{"compound": "rhombohedral Bi2Te3", "space_group": "R-3m", "system": "Pb on Bi's site", "method": "r2SCAN+rVV10 with HSE06 band edges", "remark": "this method missed its lab check", "max. stable charge state q [e]": 0.00, "lowest thermodynamically stable charge state [e]": -1}
{"compound": "Aurivillius-phase SrBi2Ta2O9", "space_group": "Cmc21", "system": "Ce on Sr's site", "method": "r2SCAN with HSE06 band edges", "remark": "a further charge may be stable; not checked against measurements", "max. stable charge state q [e]": 2}